First-principles data

According to r²SCAN, Al<sub>2</sub>Cu<sub>3</sub>Pd<sub>3</sub> in #47 has an interband ε<sub>2</sub> at 0.5 eV of 98, an interband ε<sub>2</sub> at 0.75 eV of 59, an interband ε<sub>2</sub> at 1 eV of 41, an interband ε<sub>2</sub> at 1.25 eV of 26, an interband ε<sub>2</sub> at 1.5 eV of 21 and an interband ε<sub>2</sub> at 2 eV of 16.
According to r²SCAN, Sr2Ag3Sn6 in P-62m has an interband ε<sub>2</sub> at 3 eV of 16 and an interband ε<sub>2</sub> at 5 eV of 3.4.